HSE predicts that HgMg3STe3 (#156) has a calculated VBM–CBM gap of 1.38 eV.